First-principles data

| Compound | Symmetry | Method | Result |
|---|---|---|---|
| monoclinic VP4O12 | P21 | r²SCAN+U | mean Bader effective charge QB of V 2.34 e; mean Bader effective charge QB of P 3.88 e; mean Bader effective charge QB of O -1.49 e |
| Na2ZrSnSe4 | P2/m | r²SCAN+rVV10 | ε′(633 nm) 1.2; imaginary part of the relative permittivity at 633 nm 6.9 |
| monoclinic Li3Mn2ScSe6 | C2/m | DFT-HSE06 | theoretical energy gap for one spin direction 2.36 eV |
| orthorhombic RbSb2(C2O4)F5 | P212121 | DFT-r2SCAN | mean Bader atomic volume of rubidium 25.7 Å3; mean Bader atomic volume of antimony 19.3 Å3; mean Bader atomic volume of carbon 4.6 Å3; mean Bader atomic volume of oxygen 16.1 Å3; mean Bader atomic volume of fluorine 16.3 Å3 |
| orthorhombic Sc3Se2 | Pnma | DFT-r2SCAN | compression modulus 89 GPa |
| triclinic FeVO4 | P-1 | r²SCAN+U shifted to the HSE06 gap | threshold energy for direct absorption of 1 per micrometer 3.61 eV; theoretical energy difference ΔE (absorption onset minus band gap) 0.03 eV; threshold energy for direct absorption of 10 per micrometer 3.83 eV; direct absorption coefficient at 589 nm 0.00 per μm; limiting efficiency of a 0.5-micrometre-thick solar cell based on the direct absorption spectrum 0.8 % |
| La2GeSi2 | Cmcm | DFT-r2SCAN | elastic tensor component C44 44.1 GPa; elastic tensor component C55 53.5 GPa; elastic tensor component C66 33.4 GPa |
| rhombohedral TlEuS2 | R-3m | r²SCAN+rVV10 | NN Eu–S separation 2.82 Å; NN Tl–S separation 3.17 Å |